Computed values

compound & space group & case & functional & remark & result \\
\hline
CHfN3Ta3 & No. 156 & - & SevenNet-l3i5 (machine-learned potential) & - & lowest optical phonon at the zone centre (negative if imaginary) 72.91 cm⁻¹ \\
Rb2ZnGeS4 & I-42m & on the lattice of Rb2ZnGeSe4 & PET-OMAD-S (machine-learned potential) & - & lowest optical phonon at the zone centre (negative if imaginary) 26.74 cm⁻¹ \\
Al3NP2 & No. 186 & - & PET-OMAD-S (machine-learned potential) & - & lowest optical phonon at the zone centre (negative if imaginary) 58.38 cm⁻¹ \\
Cu2CdSiSe4 & I-42m & - & PET-OMat-S+D3(BJ) (machine-learned potential) & - & lowest optical phonon at the zone centre (negative if imaginary) 33.95 cm⁻¹; mean lattice thermal conductivity at 300 K 2.264 W/(m K); lattice thermal conductivity across the c axis at 300 K 2.432 W/(m K); lattice thermal conductivity along the c axis at 300 K 1.929 W/(m K); mean lattice thermal conductivity at 300 K with a single isotope of each element 2.280 W/(m K) \\
AlIn4N5 & No. 160 & - & PBEsol & - & lowest optical phonon at the zone centre (negative if imaginary) 53.87 cm⁻¹ \\
RhCo5 & P4/mmm & - & SevenNet-l3i5 (machine-learned potential) & - & lowest optical phonon at the zone centre (negative if imaginary) 96.02 cm⁻¹ \\
Al2As3BiGa2 & No. 160 & - & PET-OMAD-S (machine-learned potential) & - & lowest optical phonon at the zone centre (negative if imaginary) 34.51 cm⁻¹; mean lattice thermal conductivity at 300 K 7.958 W/(m K); lattice thermal conductivity across the c axis at 300 K 10.62 W/(m K); lattice thermal conductivity along the c axis at 300 K 2.634 W/(m K); mean lattice thermal conductivity at 300 K with a single isotope of each element 7.995 W/(m K) \\
AuGaMg2S4 & No. 121 & - & PET-MAD-S 1.6 (machine-learned potential) & - & lowest optical phonon at the zone centre (negative if imaginary) -46.24 cm⁻¹ \\
CuIn & No. 191 & - & HSE06 & - & lowest optical phonon at the zone centre (negative if imaginary) 51.70 cm⁻¹ \\
Al3As3Ga2Sb2 & No. 8 & +1% biaxial strain parallel to (001) & PET-OMAD-S (machine-learned potential) & - & lowest optical phonon at the zone centre (negative if imaginary) 52.75 cm⁻¹ \\
F6InPV & No. 143 & - & HSE06 & - & lowest optical phonon at the zone centre (negative if imaginary) 65.76 cm⁻¹ \\
In3Pd2 & No. 164 & under uniaxial strain of +1.2% in the [0001] direction & r2SCAN & - & lowest optical phonon at the zone centre (negative if imaginary) 90.47 cm⁻¹ \\
AuS2Sb & No. 8 & - & PET-MAD-S 1.6+D3(BJ) (machine-learned potential) & - & lowest optical phonon at the zone centre (negative if imaginary) 67.04 cm⁻¹ \\
Cd4GeS5 & I4/mmm & on the lattice of Cd4SnS5 & PET-MAD-S 1.6 (machine-learned potential) & - & lowest optical phonon at the zone centre (negative if imaginary) -170.1 cm⁻¹ \\
Ag4Al & Immm & - & EAM (force field) & - & lowest optical phonon at the zone centre (negative if imaginary) 52.50 cm⁻¹ \\
AgCo4Nb & No. 216 & - & r2SCAN & doubtful & lowest optical phonon at the zone centre (negative if imaginary) -133.1 cm⁻¹ \\